Simulation summary

[r2SCAN meta-GGA] 3C-carborundum, Ag interstitial defect, at the lowest point of the migration energy curve (remark: a rival form or path lies close; not checked against measurements): relaxation volume in charge state +1 with the Fermi level at the valence band maximum = 20.1 Å^3, Ω_rel for q = +1 with E_F at the conduction-band minimum = 19.6 Å^3